Computed values

When orthorhombic Ti₂SiGe in Pmmm (+1% biaxial strain in (001), no Poisson relaxation) is calculated with rev-vdW-DF2, the density of states within about 0.2 eV of the Fermi level is 0.606 states/eV per atom, the energy relative to the unstrained cell is 2.975 meV/atom and the mean in-plane stress, positive in tension is 3.189 GPa. When monoclinic GeSi₂N₄ in Pm is calculated with PBE+D3(BJ), the hole mass (harmonic mean over directions) is 1.162 m_e. When tetragonal AgIn in P4/mmm is calculated with DFT (PBEsol), the volume is 20 Å³ per atom. When rhombohedral KLiBi₂O₆ in R32 (under an applied pressure of 12 GPa) is calculated with DFT (PBEsol), the change in volume is -9.216 %.